First-principles data

crystal & case & theory & remark & per-cell infrared absorption intensity for light polarized normal to the surface [km/mol] \\
\hline
α-cristobalite SiO$_2$(101) surface with 4.9 single silanol groups per nm² & band of the symmetric N-H stretch of NH2 bonded to Mo (one mode per cell) at the reacting site after the step O-MoCl4* + NH3 → O-MoCl3(NH2)* + HCl (earlier: MoCl5 binds at O-H and loses Cl as HCl), simulation cell of 1.6 nm² & rev-vdW-DF2 & not checked against measurements; the product may have lower forms & 0.1 \\